Computed values

| Crystal | Space group | Functional | μ0H_a (r2SCAN, self-consistent) [T] | κ (magnetic hardness, r2SCAN, self-consistent) | Theoretical limit of the maximum energy product (self-consistent r2SCAN) [kJ/m³] | Magnetization μ_0M (r2SCAN) [T] |
|---|---|---|---|---|---|---|
| PbMn4Sb3 | #187 | r²SCAN | 5.5 | 1.68 | 190 | 0.98 |
| Fe2MnTa3 | #164 | r²SCAN | 3.1 | 2.43 | 13 | 0.26 |
| Co2Y | #194 | r²SCAN | 1.0 | 0.89 | 78 | 0.63 |